Simulation summary

GaAs0.375Sb0.625/GaAs0.25Sb0.75 on InP(001) by HSE06 with spin–orbit coupling => electron barrier from the first layer into the second 0.095 eV, hole barrier from the first layer into the second -0.109 eV, computed first layer's gap 0.648 eV, computed second layer's gap 0.634 eV
junction between La$_{0.5}$Y$_{0.5}$ScO$_{3}$ and Sr$_{0.5}$Pb$_{0.5}$TiO$_{3}$ on a (001) Sr$_{0.5}$Pb$_{0.5}$TiO$_{3}$ substrate by a dielectric-dependent hybrid with spin–orbit coupling (remark: this method failed a lab check: barrier for electrons) => electron barrier from the first layer into the second -2.811 eV